Calculated properties

reaction iPr-amd* → CH3CH(CH3)NC(CH2)NCH(CH3)CH3* + H* on Co/Si-terminated CoSi2(110), iPr-amd: N,N'-diisopropylacetamidinate; optB88-vdW//rev-vdW-DF2 (remark: the same calculation in rev-vdW-DF2 missed its lab check); Ea from the adsorbed reactant 1.18 eV
Al(CH3CH(CH2)CH3)F2(ad) dissociation to Al(CH3CH(CH2)CH3)F(ad) + F(ad) over Ni2Al3(10-11) (Al termination); optB88-vdW//rev-vdW-DF2 (remark: the same calculation in rev-vdW-DF2 missed its lab check); Ea from the adsorbed reactant 0.73 eV; transition-state energy relative to the gas-phase reactant -1.86 eV
the reaction Ni(iPr-dad)2* → Ni(CH3CH(CH2)NCHCHNCH(CH3)CH3)(iPr-dad)* + H* on Al-terminated NiAl(100), iPr-dad: 1,4-diisopropyl-1,4-diazabutadiene; optB88-vdW//rev-vdW-DF2 (remark: the same calculation in rev-vdW-DF2 missed its lab check); Ea from the adsorbed reactant 1.21 eV; transition-state energy relative to the gas-phase reactant -1.70 eV
the reaction Ru(dmbd)(CO)3* → Ru(CH3C(CH2)C(CH2)CH2)(CO)3* + H* on Al-terminated RuAl(100) precovered with 1.2 dmbd per nm², 1.61 nm² cell, dmbd: 2,3-dimethylbutadiene; rev-vdW-DF2 (remark: this method missed its lab check on clean surfaces' barriers; the barrier may be far too high, as the path may not begin at the reactant's lowest pose); Ea from the adsorbed reactant 1.57 eV